DFT results

GW (G0W0@PBE) run on ScIn2GaO6 (space group R3) finished: calculated band gap Eg = 4.05 eV
rev-vdW-DF2 run on AlSb2AsTe5 (space group P3m1) finished: calculated band gap Eg = 0.00 eV
HSE06 run on Sc3InN4 (space group Pm-3m) finished: calculated band gap Eg = 1.45 eV
HSE06@PBE run on ordered In0.5Ga0.5P0.75As0.25 (space group Pm) finished: calculated band gap Eg = 1.36 eV